- zirconium trisulfide (ZrS3) in P21/m: HSE06 theoretical least direct gap 2.04 eV; vs lab value: smallest direct gap = 2.57 eV (ZrSe3 type, single crystal, E perpendicular to b, optical absorption)